Simulation summary

With r2SCAN+rVV10, we obtain for Cu3SbTe3 (space group No. 148) a volumetric mass density of 6.82 g/cc, an energy relative to competing phases of 82 meV atom⁻¹ and a cohesion energy of 3.25 eV atom⁻¹. Calculations on V (space group Pm-3n) with r2SCAN yield a volumetric mass density of 6.26 g/cc, an energy relative to competing phases of 41 meV atom⁻¹, a cohesion energy of 4.63 eV atom⁻¹ and an electronic density of states at the Fermi level N(E_F) of 0.75 per eV per atom. In the lab, V (Im-3m) shows a cohesive energy of 5.29 eV per atom (heat of condensation). In the lab, V (bcc, Im-3m) shows a density of 6.11 g/cm³. With r2SCAN, we obtain for BiCdAu2 (space group No. 187) a volumetric mass density of 12.56 g/cc and an electronic density of states at the Fermi level N(E_F) of 0.30 per eV per atom. Calculations on Ba16FeSc7Mo8O48 (space group Fmmm) with r2SCAN+U yield a volumetric mass density of 6.20 g/cc and an energy relative to competing phases of -2 meV atom⁻¹. With r2SCANh, we obtain for Pt8Sr8Te9O47 (space group No. 1) (non-spin-polarized) a volumetric mass density of 6.67 g/cc. With r2SCAN+U, we obtain for sarcopside-type Ni3(PO4)2 (space group P21/c) a volumetric mass density of 4.38 g/cc and an energy relative to competing phases of -31 meV atom⁻¹. Calculations on Al2Cu2Te3Se (space group No. 5) with r2SCAN yield a volumetric mass density of 5.17 g/cc, an energy relative to competing phases of 13 meV atom⁻¹ and a cohesion energy of 3.53 eV atom⁻¹. Calculations on pyrochlore Ti2Lu2O7 with r2SCAN yield a volumetric mass density of 7.41 g/cc, an energy relative to competing phases of 19 meV atom⁻¹ and a cohesion energy of 7.04 eV atom⁻¹. As measured, it has a density of 7.29 g/cm³. Calculations on Hf2La2O7 pyrochlore with r2SCAN yield a volumetric mass density of 7.93 g/cc, an energy relative to competing phases of -70 meV atom⁻¹ and a cohesion energy of 7.53 eV atom⁻¹. Measurements on it find a density of 7.84 g/cm³ (pyrochlore). Calculations on Nb15CaN16 (space group No. 42) with r2SCAN yield a volumetric mass density of 7.98 g/cc, an energy relative to competing phases of 59 meV atom⁻¹, a cohesion energy of 6.76 eV atom⁻¹ and an electronic density of states at the Fermi level N(E_F) of 0.29 per eV per atom. With r2SCAN+rVV10, we obtain for HgMgTe2 (space group No. 160) a volumetric mass density of 5.85 g/cc, an energy relative to competing phases of 11 meV atom⁻¹ and a cohesion energy of 2.46 eV atom⁻¹. Calculations on cubic Lu2O3 with r2SCAN yield a volumetric mass density of 9.51 g/cc, an energy relative to competing phases of -601 meV atom⁻¹ and a cohesion energy of 7.30 eV atom⁻¹. In the lab, Lu2O3 (Ia-3) shows a density of 9.481 g/cm³ (cubic). Calculations on ZnInON (space group Pca21) with r2SCAN yield a volumetric mass density of 6.38 g/cc, an energy relative to competing phases of 33 meV atom⁻¹ and a cohesion energy of 3.71 eV atom⁻¹. With r2SCAN+rVV10, we obtain for SnOsSc2 (space group No. 225) a volumetric mass density of 8.86 g/cc, an energy relative to competing phases of 154 meV atom⁻¹, a cohesion energy of 5.55 eV atom⁻¹ and an electronic density of states at the Fermi level N(E_F) of 0.31 per eV per atom. With r2SCAN, we obtain for ScRh2Sn2 (space group P4/nmm) a volumetric mass density of 8.11 g/cc, an energy relative to competing phases of 268 meV atom⁻¹, a cohesion energy of 4.81 eV atom⁻¹ and an electronic density of states at the Fermi level N(E_F) of 0.63 per eV per atom. Calculations on Tl2SnSb2Te6 (space group P-31m) with r2SCAN+rVV10 yield a volumetric mass density of 6.67 g/cc, an energy relative to competing phases of 44 meV atom⁻¹, a cohesion energy of 2.81 eV atom⁻¹ and an electronic density of states at the Fermi level N(E_F) of 0.34 per eV per atom. Calculations on SrSiTeO6 (space group P312) with r2SCAN yield a volumetric mass density of 4.88 g/cc, an energy relative to competing phases of 9 meV atom⁻¹ and a cohesion energy of 5.17 eV atom⁻¹. With r2SCAN, we obtain for Lu3Th (space group P63/mmc) a volumetric mass density of 10.39 g/cc, an energy relative to competing phases of 47 meV atom⁻¹, a cohesion energy of 4.69 eV atom⁻¹ and an electronic density of states at the Fermi level N(E_F) of 1.12 per eV per atom. Calculations on AgC2O2 (space group P21/c) with r2SCAN+rVV10 yield a volumetric mass density of 4.61 g/cc, an energy relative to competing phases of 432 meV atom⁻¹ and a cohesion energy of 5.26 eV atom⁻¹. With r2SCAN+rVV10, we obtain for Ti4CaSr3O12 (space group No. 5) a volumetric mass density of 4.89 g/cc, an energy relative to competing phases of 11 meV atom⁻¹ and a cohesion energy of 6.59 eV atom⁻¹. With r2SCAN, we obtain for Ga3NiZr2 (space group No. 8) a volumetric mass density of 7.52 g/cc, an energy relative to competing phases of 20 meV atom⁻¹, a cohesion energy of 4.74 eV atom⁻¹ and an electronic density of states at the Fermi level N(E_F) of 0.46 per eV per atom. Calculations on double perovskite CrFeLa2O6 (space group No. 14) with r2SCAN+U yield a volumetric mass density of 6.65 g/cc and an energy relative to competing phases of 9 meV atom⁻¹. With r2SCAN+rVV10, we obtain for HgCr2O4 (space group Fd-3m) a volumetric mass density of 7.54 g/cc, an energy relative to competing phases of 40 meV atom⁻¹ and a cohesion energy of 4.69 eV atom⁻¹. As measured, it has a density of 7540 kg/m³, or 7.54 g/cm³ (cubic F). Calculations on Al36MnTi36Zr35 (space group No. 166) with r2SCAN yield a volumetric mass density of 4.95 g/cc, an energy relative to competing phases of 44 meV atom⁻¹, a cohesion energy of 4.99 eV atom⁻¹ and an electronic density of states at the Fermi level N(E_F) of 0.89 per eV per atom.